crystal  case  method  remark  result
gas-phase dissociative ionization e⁻ + ZnEt2(PMe3) → ZnEt2⁺ + PMe3 + 2 e⁻  -  B2GP-PLYP-D3(BJ)//ωB97X-D3(BJ)  not checked against measurements  thermodynamic threshold energy at 0 K 8.47 eV
InGaZnO4 (amorphous, quench rate = 3 K/ps)  Ga atom (bonded to 4 O; 3.48 Å from the defect) at interstitial H (charge -1; as a hydroxyl; nearest metals Ga at 2.6 Å, Ga at 2.6 Å, Zn at 3.1 Å, Zn at 3.1 Å and Zn at 3.2 Å)  r2SCAN  such values missed their lab check; a learned potential made the glass; metals trap two of the electrons, and in HSE06 such forms are almost never as stable as charge +1; includes a lasting rearrangement of the glass  ⁷¹Ga quadrupole coupling constant (C_Q) 17.8 MHz; η_Q 0.34
transition state of the gas-phase reaction RuCp2 + C6H5OH → Ru(OC6H5)Cp + CpH  singlet path; second reactant: a molecular model of a phenolic hydroxyl; surface modeled: an oxidised carbon mask, or a resist  ωB97X-D3(BJ)  -  length of the forming H–C bond 1.32 Å; MBO of the forming H–C bond 0.55
indium zinc oxide (amorphous, 1 In per 3 Zn)  Zn atom (bonded to 3 O; to 4 O without the defect; 1.85 Å from the defect) at an O vacancy (charge 0; the missing O was bonded to 2 In and 2 Zn; nearest metals Zn at 1.6 Å, Zn at 1.8 Å, In at 1.9 Å, In at 2.8 Å and Zn at 2.9 Å)  HSE06 on r2SCAN geometries  such values missed their lab check; a learned potential made the glass  ⁶⁷Zn quadrupole coupling constant (C_Q) -20.3 MHz
a-SiO2 with a surface OH coverage of 4.1 per nm²  reaction O-H* + SiMe3(NEt2) → O-SiMe3* + HNEt2 (SiMe3(NEt2) = (diethylamino)trimethylsilane), 1.45 nm² supercell  HSE06-D3(BJ)//r2SCAN+rVV10  r2SCAN+rVV10 missed its lab check on barriers; one patch of a glass that a learned potential made; the reference surface relaxed to a lower form; the slab has a lower form  apparent barrier (transition state vs. separated reactants) -0.68 eV; largest barrier from any local minimum along the path 0.63 eV
single Hf atom on suspended single-layer GaS with one V_S in the top face  adsorbed from above  r2SCAN+rVV10  -  q_Bader(Hf) 1.39 e; site-projected moment of Hf (Hirshfeld scheme) 0.00 Bohr magnetons; total spin moment of the cell 0 Bohr magnetons; distance of closest approach between Hf and S atoms 2.58 Å; distance of closest approach between Hf and Ga atoms 2.58 Å
gas-phase reaction Hf(MeCp)(NMe2)3 → Hf(MeCp)(NMe2)2 + NMe2  -  PBE0-D3(BJ)  not checked against measurements  BDE_298 357.6 kJ/mol; ΔS of reaction at T = 298 K and p = 1 bar 200 J/(mol K)
(2×1)-reconstructed Si0.5Ge0.5(100) surface with each dimer atom terminated by one chlorine atom  etch step (*Ge)(*Si)(*SiCl)GeCl + HCl(g) → (*Ge)(*SiCl)GeCl2 + *SiH (HCl breaking the Ge-Si back bond), at the Ge that starts bonded to Cl at 2.16, Si at 2.41, Si at 2.47 and Ge at 2.44 Å, whose 2.41 Å bond breaks, 1.22 nm² cell  transition-state theory on rev-vdW-DF2//r2SCAN+rVV10  r2SCAN+rVV10 missed its lab check on barriers; a higher saddle may lie on the way; a lower path may exist; one random arrangement of the alloy; other bonds change too  log10 reaction rate (s⁻¹ per free site, from gas, 1 Torr, 25 °C) -23.0; log10 reaction rate (s⁻¹ per free site, from gas, 1 Torr, 250 °C) -12.0; log10 reaction rate (s⁻¹ per free site, from gas, 1 Torr, 600 °C) -6.0; log10 of the forward rate constant (s⁻¹) at 25 °C, starting from the adsorbed reactant -16.5